Task: estimate the LDA result for a (10-10) film of Ru (approximately 9 Å thick).
Answer: work function 5.09 eV

Q: What does r2SCAN give for the PtNa<sub>2</sub>H<sub>6</sub> (110) surface (Fm-3m, No. 225) (5.1 Å thin film)?
A: The electron affinity is 1.79 eV.

Task: estimate the PBE0@PBE result for a sheet of InS (P6<sub>3</sub>/mmc, No. 194) (1L).
Answer: calculated smallest direct gap 3.428 eV
In the lab, bulk InS (β, orthorhombic) shows a smallest direct gap of 2.58 eV.

Q: What does PBEsol give for the TaSiC<sub>2</sub> (11-20) surface (P6<sub>3</sub>mc, No. 186) (8.0 Å thin film)?
A: The calculated band gap is 0.00 eV.

Task: estimate the LDA result for the (111) surface of Ni (Fm-3m) (6.0 Å film).
Answer: work function 5.31 eV
In experiments on it, the work function is 5.24 eV (single crystal, (111) face, recommended from several methods).

Task: estimate the PBEsol result for the PtRh (11-20) surface (R-3m, No. 166) (6.8 Å thin film).
Answer: mean distance to the nearest neighbour 2.610 Å, distance between the film's outermost nuclei 5.289 Å and shortest distance between two atoms 2.566 Å

Task: estimate the PBEsol result for the ordered Hf<sub>0.5</sub>Zr<sub>0.5</sub>N (11-20) surface (P-6m2, No. 187) (7.9 Å thin film).
Answer: surface energy 2.83 J/m2

Task: estimate the r2SCAN+rVV10 result for the VTaO<sub>5</sub> (010) surface (P2<sub>1</sub>/m, No. 11) (5.6 Å thin film).
Answer: electron affinity 4.80 eV